First-principles data

MoV (Pm-3m, cubic)
functional: DFT (PBEsol)
density of electronic states g(E) within roughly 0.2 eV on either side of the Fermi level: 0.655 states/eV per atom
Fermi-surface average of vF: 6.925 10⁵ m/s
Voigt–Reuss–Hill shear modulus: 76.54 GPa
Young's modulus (Voigt–Reuss–Hill average): 207.9 GPa
second-order elastic constant C11: 412.6 GPa
second-order elastic constant C12: 159.3 GPa

GaV2 (I4/mmm, tetragonal), lattice fixed to that of V2Al
functional: HSEsol
density of electronic states g(E) within roughly 0.2 eV on either side of the Fermi level: 0.446 states/eV per atom
Fermi-surface average of vF: 5.014 10⁵ m/s

Ba2ZnAgN (P4/mmm)
functional: SOGGA
density of electronic states g(E) within roughly 0.2 eV on either side of the Fermi level: 0.603 states/eV per atom

Hf2SnSb3 (P-4m2)
functional: HISS
density of electronic states g(E) within roughly 0.2 eV on either side of the Fermi level: 0.318 states/eV per atom

BaCuLiSi (R3m, rhombohedral)
functional: MS-B86bl
density of electronic states g(E) within roughly 0.2 eV on either side of the Fermi level: 0.331 states/eV per atom
Fermi-surface average of vF: 4.890 10⁵ m/s

PtAg2Cu4 (I4/mmm)
functional: rVV10
density of electronic states g(E) within roughly 0.2 eV on either side of the Fermi level: 0.333 states/eV per atom

Al2Cu2NiPtTi2 (P-4m2, tetragonal)
functional: DFT (PBEsol)
remark: doubtful: the average over energy may be far from the value at the Fermi level itself, and can even change the other way
density of electronic states g(E) within roughly 0.2 eV on either side of the Fermi level: 0.466 states/eV per atom

AgIn (Pmma)
functional: PBEsol+D3(BJ)
density of electronic states g(E) within roughly 0.2 eV on either side of the Fermi level: 0.281 states/eV per atom
Fermi-surface average of vF: 8.962 10⁵ m/s